[r²SCAN+rVV10] polar orthorhombic ZrO₂ (space group Pca2_1) with 6.25% of the cations replaced by Y and 3.12% by W, stress-free, one quasi-random Zr29Y2WO64 cell: mean Born dynamical charge of Y = 4.05 e, mean Born dynamical charge of Zr = 5.38 e, mean Born dynamical charge of W = 6.74 e, mean Born dynamical charge of O = -2.67 e